| Crystal | Case | Functional | Mean interatomic distance of bonded W–Ru pairs linking added atoms and substrate [Å] |
|---|---|---|---|
| bcc W(110) surface with one Ru adatom per surface cell | surface cell area 114 Å² | DFT (r2SCAN) | 2.61 |